First-principles data

formula & symmetry & case & functional & work function [eV] \\
\hline
KHf3Pd5 & P4/nmm & (001) surface & r2SCAN+rVV10 & 2.78 \\
AcCuC & C2/m & (201) surface & r2SCAN meta-GGA & 2.53 \\